Computed values

1. In2GaAs2Sb (space group Imm2), (010) surface, 19.3 Å film: r2SCAN+D3(BJ) electron affinity (EA) 4.10 eV
2. carbon(111) surface (space group Fd-3m), 18.6 Å film, hydrogen-capped: HSE06@PBE electron affinity (EA) 0.71 eV
3. ordered InTe<sub>0.5</sub>Se<sub>0.25</sub>S<sub>0.25</sub> (space group Cm), atomically thin sheet, 1 layer: PBE+D3(BJ) (remark: doubtful) electron affinity (EA) 4.16 eV
4. perovskite NaSbO3 (space group Pnma), (100) surface, 8.2 Å film: DFT (PBEsol) electron affinity (EA) 5.26 eV
5. CuPt-ordered Ga<sub>0.5</sub>Al<sub>0.5</sub>As(11-20) surface (space group R3m), 4.0 Å film: DFT (PBE) electron affinity (EA) 3.71 eV
6. LaNbN<sub>2</sub>Cl<sub>2</sub> (space group R3m), atomically thin sheet, 2 layers: optB88-vdW (remark: doubtful) electron affinity (EA) 6.01 eV
7. wurtzite magnesium telluride(11-20) surface, 11.4 Å film: DFT (PBEsol) electron affinity (EA) 3.27 eV
8. CsGaS<sub>2</sub>-mC16(001) surface, 11.0 Å film: HSE06@PBE electron affinity (EA) 2.32 eV
9. InGaAlSb<sub>3</sub>(100) surface (space group Imm2), 4.4 Å film: PBE+D3 electron affinity (EA) 3.89 eV
10. orthorhombic CsPbBr3 (space group Pnma), (010) surface, 6.8 Å film: DFT (PBEsol) electron affinity (EA) 2.46 eV
11. BiSb<sub>3</sub>Se<sub>2</sub>Te<sub>4</sub>, neutral selenium monovacancy (next to 2 Bi and 4 Sb) in a sheet, 20-atom cell: PBE+D3 electron affinity (EA) 4.08 eV
12. ordered In<sub>0.5</sub>Ga<sub>0.5</sub>As(11-20) surface (space group P3m1), 6.3 Å film: DFT (PBEsol) electron affinity (EA) 4.41 eV
13. PbCl2-type strontium difluoride(001) surface, 7.4 Å film: DFT-LDA electron affinity (EA) 0.37 eV
14. ordered PbS<sub>0.6</sub>Se<sub>0.4</sub>(11-20) surface (space group R-3m), 8.5 Å film: DFT (r2SCAN) electron affinity (EA) 3.32 eV
15. SiGe (space group R-3m), (0001) surface, 19.4 Å film, hydrogen-capped: DFT (r2SCAN) electron affinity (EA) 3.69 eV
16. Cs<sub>2</sub>YAgF<sub>6</sub>(110) surface (space group Fm-3m), 13.3 Å film: DFT (PBE) electron affinity (EA) 3.16 eV
17. Pb2PF (space group R-3m), (11-20) surface, 8.3 Å film: DFT (r2SCAN) electron affinity (EA) 3.51 eV
18. ordered Ge<sub>0.8</sub>Si<sub>0.2</sub>(001) surface (space group C2/m), 8.5 Å film, hydrogen-capped: DFT (PBEsol) electron affinity (EA) 3.50 eV
19. HfO$_{6}$RuSr$_{2}$(100) slab (space group I4/m, #87), 5.6 Å film: PW91 electron affinity (EA) 3.68 eV
20. sodium zinc antimonide, slab cut parallel to the (100) plane, about 9 Å thick: DFT-LDA electron affinity (EA) 3.62 eV
21. PbGeS<sub>3</sub> (space group P2<sub>1</sub>/c), atomically thin sheet, 2 layers: rev-vdW-DF2 electron affinity (EA) 4.29 eV
22. PbSn<sub>3</sub>O<sub>8</sub>(100) surface (space group Cmmm), 6.8 Å film: PBE+D3 electron affinity (EA) 6.53 eV
23. ordered Si<sub>1.5</sub>Ge<sub>0.5</sub>C(100) surface (space group Imm2), 9.6 Å film: DFT (PBEsol) electron affinity (EA) 4.75 eV
24. t-hafnium(IV) oxide(100) surface, 9.0 Å film: HSE06@PBE electron affinity (EA) 1.49 eV [observed: HfO2 (phase not stated): electron affinity = 2.7 eV]
25. chalcopyrite magnesium silicon nitride(110) surface, 4.9 Å film: DFT (r2SCAN) electron affinity (EA) 2.80 eV
26. ordered SnS<sub>0.5</sub>Se<sub>0.5</sub>, atomically thin sheet: rev-vdW-DF2 (remark: doubtful: the k-points may have missed a band edge, or a crossing of bands) electron affinity (EA) 3.41 eV
27. karrooite (magnesium dititanate), (001) surface plane, 10.1 Å film: DFT (PBE) electron affinity (EA) 3.93 eV
28. lithium gallium diselenide(11-20) surface (space group R3m), 12.2 Å film: DFT (PBEsol) electron affinity (EA) 4.71 eV
29. wulfenite (lead molybdenum oxide) (space group I4<sub>1</sub>/a), (001) surface plane, 9.0 Å film: B3LYP electron affinity (EA) 3.88 eV
30. ordered W<sub>0.5</sub>Mo<sub>0.5</sub>S<sub>2</sub>, atomically thin sheet: DFT (PBEsol) electron affinity (EA) 4.17 eV
31. titanium(IV) carbide(0001) surface (space group P6<sub>3</sub>/mmc), 8.6 Å film: DFT (PBE) electron affinity (EA) 4.06 eV
32. HfGeTe4 (space group Cmc21), (110) surface, 3.8 Å film: HSE06@PBE electron affinity (EA) 3.53 eV